Calculated properties

With r2SCAN meta-GGA, we obtain for AlSiO3(OH) [P21/c] (at 300 K) a 100 × F_cubic/F_harmonic at classical thermal displacements of 11, a percentage share of four-phonon interactions in the scattering of heat-conducting phonons of 9 and a 100 × κ_C/(κ_P + κ_C) of 5.
With r2SCAN meta-GGA, we obtain for Tb2Ti2O5S2 [I4/mmm] (T = 600 K) a 100 × F_cubic/F_harmonic at classical thermal displacements of 22, a percentage share of four-phonon interactions in the scattering of heat-conducting phonons of 10 and a 100 × κ_C/(κ_P + κ_C) of 18.